Relaxed structures from a DFT study of an O vacancy near the interface of monoclinic HfO2(001) on amorphous SiO2

They can include metastable forms and reference structures, such as a clean host or a free molecule. Learned potentials proposed many of the starting structures, and made any amorphous part.

A reaction's end (ClHHf50O177Si39), relaxed in r2SCAN:
268
Lattice="11.4649 0 0 0.1224 11.5557 0 0 0 26.6217" pbc="T T T"
O 0.625 4.098 0.036
O 10.546 1.867 0.087
O 2.935 8.665 0.079
O 7.997 8.87 0.123
O 3.505 11.335 0.084
O 1.257 6.735 0.219
O 6.155 4.179 0.285
O 2.827 2.31 0.497
O 0.631 9.313 0.511
O 7.496 0.283 0.594
O 9.712 5.272 0.563
O 5.528 7.029 0.731
Hf 5.727 11.42 0.658
Hf 3.616 6.792 0.906
Hf 10.04 9.028 0.98
Hf 0.826 2.247 1.215
Hf 7.771 4.517 1.216
Hf 9.165 0.812 1.389
Hf 4.745 3.204 1.371
Hf 2.448 10.112 1.547
Hf 0.182 5.59 1.586
O 3.636 4.925 1.736
Hf 6.866 8.018 1.68
O 1.231 0.329 1.77
O 8.334 2.714 1.787
O 5.884 9.755 1.877
O 10.676 7.367 2.004
O 5.497 1.46 2.342
O 10.163 10.709 2.396
O 0.945 3.782 2.538
O 7.785 6.182 2.451
O 3.322 8.36 2.553
O 10.846 1.762 2.731
O 8.656 8.686 2.724
O 6.324 4.043 2.807
O 1.692 6.281 2.846
O 3.879 10.978 2.785
O 3.571 2.872 3.221
O 10.374 5.136 3.247
O 8.168 0.578 3.264
O 1.279 9.753 3.266
O 5.921 7.6 3.486
Hf 0.242 0.018 3.65
Hf 7.169 2.314 3.669
Hf 2.648 4.638 3.7
Hf 9.53 6.983 3.711
Hf 4.861 9.367 3.743
Hf 3.997 1.073 4.021
Hf 1.798 7.949 4.124
Hf 8.696 10.325 4.091
Hf 10.885 3.368 4.152
Hf 6.347 5.706 4.164
O 1.96 0.809 4.405
O 6.68 10.051 4.448
O 8.877 3.052 4.499
O 4.348 5.415 4.465
O 11.252 7.581 4.567
O 5.889 1.338 5.02
O 10.573 10.572 5.044
O 1.334 3.657 5.098
O 8.248 5.947 5.112
O 3.67 8.271 5.149
O 11.174 1.486 5.342
O 4.397 10.744 5.346
O 6.621 3.803 5.377
O 2.088 6.096 5.42
O 8.972 8.408 5.374
O 3.616 2.06 5.901
O 1.384 8.989 5.92
O 8.302 11.327 5.917
O 10.517 4.392 5.963
O 5.98 6.61 6.046
Hf 1.613 1.754 6.288
Hf 8.499 4.071 6.343
Hf 10.87 8.64 6.345
Hf 6.301 10.981 6.29
Hf 3.949 6.377 6.373
Hf 9.923 0.435 6.712
Hf 5.337 2.771 6.709
Hf 3.122 9.676 6.737
Hf 0.79 5.082 6.785
Hf 7.72 7.369 6.784
O 2.147 11.465 7.041
O 8.991 2.256 7.137
O 4.371 4.547 7.125
O 6.731 9.146 7.094
O 11.325 6.871 7.233
O 6.223 1.067 7.649
O 10.895 10.296 7.647
O 1.664 3.369 7.711
O 8.589 5.669 7.768
O 4.014 7.978 7.753
O 4.793 10.54 7.929
O 0.11 1.306 7.969
O 7.03 3.642 7.988
O 2.455 5.938 8.036
O 9.362 8.215 8.038
O 8.83 0.097 8.518
O 4.293 2.453 8.54
O 2.019 9.323 8.509
O 11.166 4.723 8.63
O 6.681 7.058 8.675
Hf 7.921 1.89 8.906
Hf 5.674 8.828 8.936
Hf 1.094 11.13 8.89
Hf 3.32 4.226 8.966
Hf 10.236 6.532 9.071
Hf 4.708 0.616 9.275
Hf 0.159 2.91 9.382
Hf 7.113 5.227 9.424
Hf 2.491 7.572 9.444
Hf 9.384 9.854 9.367
O 2.707 0.288 9.664
O 7.392 9.558 9.733
O 5.099 4.921 9.823
O 9.638 2.447 9.888
O 0.527 7.123 9.918
O 6.59 0.86 10.249
O 11.26 10.155 10.213
O 2.022 3.197 10.309
O 8.973 5.396 10.411
O 4.426 7.758 10.367
O 7.333 3.315 10.535
O 5.129 10.252 10.511
O 0.467 1.017 10.59
O 2.825 5.616 10.622
O 9.69 7.936 10.73
O 4.314 1.623 11.073
O 2.101 8.848 11.109
O 8.961 10.986 11.145
O 11.243 3.881 11.275
Hf 2.327 1.239 11.537
O 6.717 6.143 11.477
Hf 9.205 3.644 11.61
Hf 4.711 5.937 11.59
Hf 7.052 10.486 11.609
Hf 0.101 8.266 11.718
Hf 6.123 2.217 11.79
Hf 10.623 0.009 11.861
Hf 3.841 9.489 11.889
Hf 1.532 4.612 12.035
O 2.963 11.147 12.342
O 5.005 3.888 12.436
Hf 8.388 7.041 12.373
O 7.532 8.792 12.382
O 1.449 6.868 12.551
O 10.97 9.839 12.707
O 9.607 1.678 12.833
O 7.183 0.692 12.894
O 2.528 2.918 12.87
O 4.012 7.709 12.955
O 7.579 3.102 13.059
O 9.355 4.941 13.123
O 5.416 10.553 13.083
O 3.292 5.384 13.227
O 10.445 7.096 13.217
O 0.606 0.608 13.267
Si 3.996 3.191 13.536
Si 2.727 6.874 13.542
O 4.757 1.666 13.609
Si 8.209 1.735 13.674
O 0.472 4.81 13.687
Si 10.579 5.604 13.98
Si 4.969 0.105 14.227
O 7.858 6.87 14.297
O 1.559 9.739 14.268
Si 0.721 11.164 14.529
O 3.984 3.678 15.035
O 2.357 7.341 15.031
O 3.813 11.14 15.02
O 10.685 10.812 15.114
O 8.12 1.714 15.299
O 6.05 0.282 15.403
Si 1.644 8.704 15.531
O 10.39 5.447 15.592
O 8.945 8.804 15.711
O 1.379 0.241 15.834
Si 7.964 7.49 15.763
O 0.117 8.497 15.983
Si 10.328 9.543 16.078
Si 6.811 1.403 16.267
O 6.493 7.855 16.341
Si 2.866 11.05 16.311
O 5.928 2.762 16.535
Si 4.51 3.576 16.544
O 2.544 9.481 16.642
O 8.507 6.469 16.929
O 4.546 5.116 17.054
Si 9.931 5.747 17.123
O 3.363 2.815 17.372
O 3.421 0.194 17.587
O 2.149 6.377 17.6
O 10.243 10.093 17.578
O 7.131 0.734 17.703
O 10.993 6.771 17.797
Si 5.974 8.261 17.813
O 6.164 9.864 17.859
Si 3.712 6.154 17.986
O 4.488 7.579 17.99
O 9.856 4.52 18.229
Si 3.049 1.579 18.348
Si 0.88 6.493 18.627
O 1.489 1.519 18.704
Si 6.942 11.018 18.693
H 5.886 5.418 19.021
O 6.817 7.725 19.098
Si 9.988 10.491 19.106
O 8.382 10.604 19.328
O 10.658 0.304 19.418
O 0.604 5.132 19.456
O 4.009 1.739 19.627
Si 10.702 4.29 19.639
O 1.183 7.712 19.62
Si 0.339 1.357 19.829
Cl 3.46 5.237 19.805
O 11.032 2.751 19.909
Si 6.488 6.377 19.928
O 5.901 11.334 19.883
O 10.646 9.377 20.084
O 7.83 5.661 20.406
Si 0.661 8.902 20.549
O 1.778 10.09 20.47
Si 4.812 0.795 20.667
O 10.023 4.736 21.053
O 1.1 0.942 21.22
O 5.595 6.718 21.265
O 3.64 0.033 21.528
O 5.868 1.701 21.484
Si 2.172 11.217 21.588
Si 8.564 4.997 21.668
O 5.307 4.165 21.931
O 7.826 3.593 22.125
O 0.569 8.433 22.098
Si 6.325 2.982 22.343
Si 5.138 5.696 22.436
O 8.534 6.112 22.865
O 3.659 5.861 23.027
O 1.748 10.582 23.04
Si 0.779 9.309 23.437
O 6.106 5.852 23.73
O 6.123 2.468 23.878
Si 7.494 6.574 24.039
O 10.819 9.807 23.989
O 10.183 0.717 24.324
O 1.764 4.78 24.319
O 7.226 8.144 24.279
O 11.359 2.99 24.395
Si 3.301 5.223 24.486
O 8.326 10.432 24.501
O 3.574 1.442 24.567
O 1.378 8.375 24.607
O 10.732 5.476 24.778
Si 9.854 10.787 24.812
Si 4.856 2.446 24.867
O 4.189 3.907 24.851
Si 0.416 4.381 25.05
Si 11.16 1.626 25.192
Si 7.336 9.417 25.298
O 8.147 5.99 25.422
O 1.179 1.054 25.667
O 3.548 6.253 25.654
O 5.99 10.188 25.704
Si 9.724 6.186 25.816
Si 2.814 1.101 25.963
O 10.171 7.701 26.023
Si 1.435 8.219 26.203
O 5.254 1.848 26.344
O 10.022 10.79 26.43

A reaction's end (ClHHf50O177Si39), relaxed in HSE06:
268
Lattice="11.4649 0 0 0.1224 11.5557 0 0 0 26.6217" pbc="T T T"
O 10.474 1.816 0.116
O 0.465 4.078 0.07
O 2.862 8.64 0.096
O 7.907 8.829 0.092
O 3.429 11.328 0.092
O 1.153 6.735 0.203
O 6.16 4.153 0.317
O 2.761 2.303 0.516
O 9.576 5.319 0.485
O 0.573 9.305 0.512
O 7.441 0.248 0.633
Hf 5.669 11.41 0.691
O 5.433 7.013 0.763
Hf 3.525 6.783 0.959
Hf 9.979 9.014 0.963
Hf 0.764 2.233 1.227
Hf 7.754 4.483 1.265
Hf 9.107 0.783 1.415
Hf 4.721 3.197 1.396
Hf 0.105 5.591 1.58
Hf 2.393 10.101 1.552
Hf 6.806 7.988 1.674
O 1.181 0.316 1.78
O 8.303 2.68 1.826
O 3.608 4.901 1.761
O 5.84 9.726 1.885
O 10.606 7.35 1.994
O 5.462 1.452 2.368
O 10.117 10.687 2.398
O 0.898 3.779 2.547
O 7.729 6.167 2.472
O 3.275 8.359 2.57
O 10.813 1.745 2.746
O 8.602 8.668 2.713
O 6.291 4.016 2.835
O 1.665 6.272 2.807
O 3.851 10.967 2.776
O 3.537 2.855 3.23
O 10.303 5.112 3.214
O 8.137 0.557 3.293
O 1.242 9.74 3.271
O 5.878 7.583 3.493
Hf 0.21 0.002 3.657
Hf 7.141 2.292 3.696
Hf 2.612 4.62 3.692
Hf 9.482 6.971 3.707
Hf 4.831 9.351 3.745
Hf 3.965 1.055 4.032
Hf 1.763 7.932 4.129
Hf 8.661 10.298 4.1
Hf 10.855 3.354 4.159
Hf 6.31 5.691 4.179
O 1.933 0.79 4.412
O 8.853 3.04 4.511
O 4.315 5.391 4.478
O 6.65 10.033 4.456
O 11.219 7.562 4.556
O 5.858 1.317 5.037
O 10.543 10.555 5.046
O 1.305 3.639 5.104
O 8.214 5.934 5.119
O 3.64 8.252 5.158
O 11.154 1.47 5.34
O 4.375 10.725 5.343
O 6.606 3.779 5.39
O 2.063 6.079 5.404
O 8.951 8.387 5.367
O 3.597 2.047 5.906
O 1.362 8.972 5.915
O 8.282 11.297 5.926
O 10.499 4.388 5.953
O 5.956 6.596 6.05
Hf 1.595 1.741 6.287
Hf 8.484 4.057 6.347
Hf 10.853 8.624 6.338
Hf 6.282 10.967 6.292
Hf 3.927 6.361 6.37
Hf 9.906 0.419 6.713
Hf 5.32 2.753 6.721
Hf 3.108 9.659 6.742
Hf 0.777 5.066 6.787
Hf 7.702 7.35 6.79
O 2.144 11.45 7.043
O 8.976 2.237 7.13
O 4.372 4.536 7.139
O 6.72 9.127 7.098
O 11.316 6.855 7.224
O 10.884 10.279 7.643
O 6.213 1.053 7.655
O 1.661 3.355 7.719
O 8.579 5.657 7.767
O 4.007 7.961 7.763
O 4.79 10.524 7.924
O 0.112 1.29 7.953
O 7.031 3.628 7.993
O 2.454 5.92 8.025
O 9.361 8.194 8.028
O 8.835 0.085 8.519
O 4.294 2.438 8.548
O 2.018 9.307 8.501
O 11.168 4.709 8.616
O 6.678 7.038 8.678
Hf 7.922 1.876 8.902
Hf 5.679 8.811 8.932
Hf 1.104 11.12 8.88
Hf 3.336 4.214 8.968
Hf 10.242 6.514 9.062
Hf 4.711 0.597 9.289
Hf 0.174 2.894 9.38
Hf 7.122 5.209 9.433
Hf 2.504 7.556 9.444
Hf 9.392 9.834 9.357
O 2.717 0.265 9.677
O 7.404 9.536 9.727
O 9.651 2.446 9.865
O 5.117 4.901 9.856
O 0.538 7.115 9.901
O 6.597 0.851 10.244
O 11.27 10.139 10.199
O 2.045 3.179 10.319
O 8.983 5.376 10.389
O 4.441 7.742 10.385
O 7.353 3.297 10.53
O 5.15 10.232 10.495
O 0.484 1 10.559
O 2.853 5.605 10.61
O 9.704 7.918 10.729
O 4.336 1.607 11.087
O 2.122 8.842 11.089
O 8.988 10.95 11.134
O 11.273 3.872 11.248
O 6.742 6.135 11.53
Hf 2.339 1.222 11.551
Hf 9.237 3.635 11.585
Hf 4.738 5.933 11.611
Hf 7.075 10.463 11.593
Hf 0.133 8.255 11.693
Hf 6.144 2.21 11.791
Hf 10.774 11.533 11.836
Hf 3.862 9.472 11.884
Hf 1.589 4.589 12.017
Hf 8.44 7.053 12.41
O 7.539 8.771 12.392
O 3.02 11.137 12.35
O 5.039 3.869 12.476
O 1.486 6.861 12.525
O 11.032 9.834 12.705
O 7.219 0.682 12.845
O 9.655 1.65 12.782
O 2.586 2.906 12.89
O 7.639 3.075 13.037
O 4.009 7.726 12.998
O 5.443 10.525 13.044
O 9.377 4.951 13.092
O 0.713 0.653 13.167
O 3.313 5.399 13.238
O 10.529 7.071 13.152
Si 8.266 1.7 13.624
Si 4.046 3.161 13.578
O 0.505 4.772 13.629
Si 2.722 6.882 13.561
O 4.796 1.629 13.653
Si 10.629 5.587 13.92
Si 5.034 0.047 14.216
O 1.603 9.798 14.271
O 8.197 6.97 14.407
Si 0.847 11.268 14.474
O 2.263 7.364 15.034
O 4.071 3.708 15.063
O 10.802 11.029 15.057
O 3.944 11.063 15.092
O 8.215 1.646 15.241
O 6.21 0.128 15.296
O 10.505 5.405 15.524
Si 1.606 8.761 15.531
O 8.969 9.18 15.637
O 1.532 0.352 15.745
Si 8.356 7.677 15.831
O 11.531 8.658 15.994
Si 10.379 9.82 16.055
Si 6.924 1.253 16.186
Si 2.915 11.055 16.318
O 5.947 2.526 16.44
O 6.901 7.737 16.506
Si 4.63 3.46 16.552
O 2.498 9.516 16.657
O 9.282 6.984 17.004
Si 10.466 5.884 17.061
O 4.94 4.896 17.21
O 3.411 2.786 17.355
O 0.462 6.445 17.521
O 10.318 10.412 17.54
O 3.378 0.184 17.642
O 7.292 0.562 17.585
O 4.628 7.564 17.615
Si 6.105 8.243 17.792
O 6.257 9.833 17.86
O 10.156 4.745 18.201
Si 4.408 6.052 18.227
Si 3.028 1.594 18.359
O 2.84 5.843 18.544
O 1.465 1.621 18.728
Si 7.032 10.986 18.686
Cl 7.857 2.869 18.93
Si 1.338 6.332 18.88
Si 10.063 10.595 19.11
H 7.541 4.092 19.209
O 6.647 7.707 19.241
O 8.455 10.587 19.37
O 10.66 0.409 19.573
O 3.984 1.744 19.642
O 1.39 7.76 19.61
Si 10.719 4.421 19.711
O 5.957 11.398 19.818
Si 0.359 1.475 19.908
O 0.626 5.269 19.864
Si 5.952 6.411 19.936
O 10.773 9.383 19.922
O 11.079 2.89 20.038
O 7.189 5.409 20.293
Si 0.757 8.934 20.49
O 1.82 10.163 20.453
Si 4.828 0.794 20.639
O 9.674 4.899 20.855
O 1.179 1.02 21.253
O 5.199 6.737 21.345
O 3.686 0.011 21.52
O 5.832 1.707 21.499
Si 8.225 5.054 21.511
Si 2.207 11.257 21.595
O 5.126 4.147 21.978
O 0.585 8.482 22.041
O 7.676 3.663 22.18
Si 6.201 2.995 22.37
Si 4.923 5.664 22.52
O 8.21 6.29 22.575
O 1.742 10.605 23.027
O 3.459 5.784 23.123
Si 0.762 9.335 23.402
O 5.952 5.879 23.745
O 6.03 2.458 23.895
Si 7.34 6.654 23.911
O 10.784 9.813 23.93
O 7.04 8.199 24.229
O 10.115 0.686 24.332
O 11.169 2.981 24.433
O 1.693 4.598 24.415
O 8.276 10.391 24.482
O 3.509 1.437 24.596
Si 3.186 5.145 24.591
O 1.331 8.409 24.596
O 10.706 5.512 24.747
Si 9.802 10.746 24.789
Si 4.792 2.423 24.909
O 4.15 3.891 24.957
Si 0.287 4.343 25.079
Si 11.063 1.602 25.215
O 8.134 6.051 25.187
Si 7.247 9.423 25.285
O 1.108 1.087 25.676
O 3.418 6.209 25.721
Si 9.648 6.226 25.732
O 5.93 10.225 25.712
Si 2.742 1.1 25.985
O 10.114 7.726 25.991
Si 1.366 8.215 26.192
O 5.198 1.826 26.378
O 9.958 10.745 26.407

A reaction's end (ClHHf50O177Si39), relaxed in HSE06:
268
Lattice="11.4649 0 0 0.1224 11.5557 0 0 0 26.6217" pbc="T T T"
O 10.534 1.842 0.1
O 0.586 4.082 0.059
O 2.909 8.655 0.088
O 7.97 8.87 0.132
O 3.488 11.334 0.089
O 1.229 6.733 0.221
O 6.132 4.155 0.3
O 2.81 2.307 0.505
O 0.609 9.302 0.504
O 7.479 0.278 0.603
O 9.677 5.258 0.582
Hf 5.716 11.414 0.661
O 5.488 7.02 0.765
Hf 3.577 6.787 0.939
Hf 10.02 9.018 0.978
Hf 0.811 2.239 1.226
Hf 7.74 4.507 1.23
Hf 9.143 0.809 1.402
Hf 4.723 3.193 1.387
Hf 0.156 5.589 1.597
Hf 2.427 10.107 1.551
Hf 6.842 8.009 1.687
O 1.216 0.322 1.778
O 8.314 2.706 1.8
O 3.619 4.913 1.757
O 5.863 9.746 1.882
O 10.655 7.36 2.012
O 5.477 1.454 2.353
O 10.139 10.703 2.397
O 0.923 3.779 2.55
O 7.76 6.175 2.464
O 3.299 8.361 2.562
O 10.836 1.754 2.735
O 8.639 8.676 2.724
O 6.311 4.033 2.819
O 1.687 6.276 2.84
O 3.859 10.967 2.791
O 3.55 2.861 3.226
O 8.156 0.573 3.273
O 10.362 5.134 3.255
O 1.26 9.745 3.263
O 5.907 7.596 3.495
Hf 0.226 0.008 3.652
Hf 7.156 2.305 3.678
Hf 2.632 4.628 3.703
Hf 9.512 6.976 3.714
Hf 4.846 9.36 3.746
Hf 3.979 1.062 4.03
Hf 1.779 7.942 4.13
Hf 8.677 10.315 4.096
Hf 10.869 3.361 4.161
Hf 6.328 5.699 4.176
O 1.944 0.801 4.411
O 8.863 3.05 4.506
O 4.332 5.404 4.476
O 6.665 10.048 4.451
O 11.238 7.574 4.571
O 5.871 1.333 5.027
O 10.554 10.568 5.044
O 1.315 3.65 5.106
O 8.229 5.944 5.121
O 3.651 8.265 5.154
O 11.163 1.479 5.338
O 4.389 10.734 5.346
O 6.613 3.794 5.382
O 2.077 6.087 5.42
O 8.963 8.398 5.371
O 3.603 2.055 5.899
O 1.37 8.986 5.916
O 8.289 11.315 5.918
O 10.505 4.387 5.965
O 5.965 6.601 6.049
Hf 1.601 1.751 6.285
Hf 8.488 4.067 6.348
Hf 10.86 8.635 6.341
Hf 6.291 10.976 6.29
Hf 3.938 6.369 6.374
Hf 9.909 0.435 6.712
Hf 5.323 2.766 6.714
Hf 3.111 9.67 6.741
Hf 0.778 5.077 6.79
Hf 7.707 7.361 6.79
O 2.138 11.458 7.04
O 8.976 2.25 7.137
O 4.364 4.543 7.135
O 6.715 9.134 7.091
O 11.319 6.869 7.238
O 10.879 10.292 7.643
O 6.21 1.062 7.653
O 1.65 3.366 7.713
O 8.575 5.663 7.777
O 4 7.972 7.756
O 4.788 10.532 7.925
O 0.105 1.302 7.954
O 7.022 3.634 7.992
O 2.451 5.926 8.04
O 9.356 8.206 8.026
O 8.828 0.097 8.514
O 4.279 2.443 8.531
O 2.01 9.315 8.505
O 11.155 4.719 8.625
O 6.669 7.048 8.674
Hf 7.911 1.884 8.904
Hf 5.666 8.818 8.93
Hf 1.088 11.125 8.876
Hf 3.316 4.215 8.971
Hf 10.232 6.525 9.064
Hf 4.699 0.61 9.277
Hf 0.153 2.905 9.38
Hf 7.095 5.218 9.438
Hf 2.485 7.564 9.447
Hf 9.377 9.845 9.355
O 2.702 0.278 9.659
O 7.386 9.56 9.712
O 5.088 4.901 9.847
O 9.633 2.45 9.882
O 0.525 7.111 9.924
O 6.579 0.86 10.25
O 11.253 10.152 10.201
O 2.012 3.194 10.306
O 8.958 5.408 10.426
O 4.417 7.751 10.371
O 7.335 3.307 10.535
O 5.132 10.241 10.501
O 0.461 1.007 10.557
O 2.825 5.609 10.636
O 9.695 7.938 10.707
O 4.308 1.635 11.059
O 2.101 8.839 11.103
O 8.959 10.969 11.13
O 11.245 3.876 11.268
Hf 2.317 1.228 11.522
O 6.7 6.123 11.479
Hf 9.21 3.63 11.607
Hf 4.697 5.93 11.613
Hf 7.054 10.469 11.593
Hf 0.108 8.262 11.708
Hf 6.116 2.215 11.791
Hf 10.742 11.548 11.834
Hf 3.845 9.478 11.882
Hf 1.534 4.609 12.044
Hf 8.404 7.024 12.325
O 7.52 8.76 12.337
O 2.994 11.146 12.326
O 4.996 3.873 12.484
O 1.453 6.879 12.572
O 10.989 9.842 12.701
O 9.605 1.655 12.818
O 2.525 2.906 12.85
O 7.177 0.681 12.88
O 7.588 3.081 13.049
O 4.01 7.704 12.959
O 9.358 4.92 13.12
O 5.433 10.52 13.07
O 0.642 0.646 13.183
O 10.459 7.07 13.161
O 3.281 5.393 13.264
Si 3.98 3.136 13.545
O 4.756 1.623 13.589
Si 2.723 6.889 13.568
Si 8.211 1.714 13.659
O 0.468 4.803 13.681
Si 10.576 5.6 13.962
Si 4.99 0.069 14.211
O 7.981 6.878 14.271
O 1.577 9.819 14.259
Si 0.769 11.257 14.483
O 2.351 7.426 15.04
O 3.858 11.082 15.025
O 3.879 3.543 15.06
O 10.741 10.931 15.087
O 8.13 1.691 15.284
O 6.075 0.254 15.379
Si 1.627 8.792 15.521
O 10.415 5.466 15.579
O 8.971 8.941 15.594
O 1.449 0.394 15.735
Si 8.071 7.578 15.694
O 0.093 8.569 15.937
Si 10.344 9.654 16.02
Si 6.816 1.386 16.243
O 6.582 7.932 16.193
Si 2.867 11.138 16.281
O 5.926 2.745 16.46
Si 4.537 3.615 16.521
O 2.437 9.612 16.667
O 4.594 5.203 16.835
O 8.649 6.648 16.919
Si 10.014 5.816 17.11
O 3.439 0.322 17.523
O 3.459 2.969 17.525
O 4.386 7.774 17.511
O 10.228 10.187 17.523
Si 5.935 8.241 17.624
O 7.125 0.715 17.683
O 2.22 6.229 17.675
Si 3.832 6.271 17.808
O 11.133 6.768 17.788
O 6.293 9.778 17.927
O 9.907 4.592 18.222
Si 3.088 1.659 18.372
O 1.522 1.608 18.706
Si 0.969 6.452 18.674
Si 6.997 11.008 18.702
O 6.511 7.353 18.855
Cl 6.331 4.309 19.109
Si 10.045 10.526 19.073
H 4.107 5.916 19.195
O 8.446 10.647 19.347
O 10.726 0.324 19.41
O 0.645 5.129 19.549
Si 10.709 4.315 19.647
O 4.02 1.706 19.675
O 1.286 7.683 19.652
Si 0.38 1.397 19.831
O 11.036 2.774 19.932
Si 6.426 6.187 19.929
O 5.933 11.321 19.873
O 10.728 9.37 19.982
Si 0.716 8.897 20.525
O 1.828 10.086 20.469
Si 4.847 0.764 20.685
O 7.823 6.109 20.683
O 9.922 4.759 20.998
O 5.291 6.465 21.064
O 1.157 0.949 21.203
O 5.912 1.661 21.503
Si 2.206 11.212 21.588
O 3.804 11.552 21.552
Si 8.538 5.109 21.724
O 5.11 4.044 22.029
O 7.702 3.728 22.082
O 0.561 8.454 22.077
Si 6.273 2.976 22.354
Si 5.021 5.61 22.409
O 8.648 6.079 23.03
O 1.748 10.582 23.03
O 3.599 5.868 23.08
Si 0.773 9.315 23.425
O 6.13 5.886 23.556
O 6.124 2.457 23.896
O 10.813 9.811 23.974
Si 7.482 6.565 24.062
O 10.168 0.704 24.335
O 7.189 8.127 24.306
O 11.32 2.978 24.415
O 1.734 4.745 24.362
Si 3.264 5.203 24.529
O 8.317 10.402 24.492
O 3.561 1.448 24.576
O 1.36 8.383 24.603
O 10.695 5.454 24.814
Si 9.839 10.77 24.808
Si 4.848 2.442 24.877
O 4.187 3.907 24.866
Si 0.376 4.362 25.078
Si 11.142 1.609 25.207
Si 7.319 9.411 25.307
O 8.074 5.979 25.48
O 1.17 1.06 25.675
O 3.517 6.23 25.691
O 5.979 10.191 25.703
Si 9.671 6.165 25.835
Si 2.806 1.103 25.972
O 10.12 7.676 26.036
Si 1.415 8.212 26.2
O 5.228 1.836 26.353
O 9.999 10.768 26.423
